DFT results

According to r²SCAN, Sc6Ni2RuIr3 in C2/m has an avg. distance from Ru to its 8 NNs of 2.762 Å and an avg. distance from Ni to its 8 NNs of 2.765 Å.
According to PBE0, SrRuHgH6 in R3m has a lowest zone-center optical phonon frequency (negative if imaginary) of 54.01 cm^-1.
At the r²SCAN level, Ta3Mn3Ir3AlTl2 in Imm2 shows a volume of 15.3 Å³/atom.
At the PBEsol level, WAlO4 in P21/c (remark: without LO-TO splitting) shows an ω_max(Γ) of 780 cm^-1.
At the PBEsol level, PtP2 in C2/c shows a G_H of 78.29 GPa, a Young's modulus (Voigt–Reuss–Hill average) of 199.0 GPa, a Poisson's ratio (Voigt–Reuss–Hill average) of 0.271, a longitudinal wave velocity of the polycrystalline aggregate of 5.370 km s⁻¹, a v_t (polycrystal) of 3.011 km s⁻¹ and a Debye characteristic temperature from elastic data of 392.1 K.
At the rSCAN level, NbMn4Pb in F-43m (remark: doubtful: it includes the strain energy of another functional's geometry) shows an E_f of 0.17 eV per atom.
At the r2SCAN+SOC level, inverse perovskite La3InO (under 1.5 GPa pressure) shows a density of electronic states g(E) within roughly 0.2 eV on either side of the Fermi level of 0.575 states/eV per atom.
At the HSE06 level, PdNi2Ga in P4/mmm (remark: doubtful: it relaxed to a cell whose proportions differ from the given one's by over 8%) shows a density of electronic states g(E) within roughly 0.2 eV on either side of the Fermi level of 0.245 states/eV per atom, a near-E_F spin polarization of 4.26 % and a largest on-site spin moment of 0.772 μB.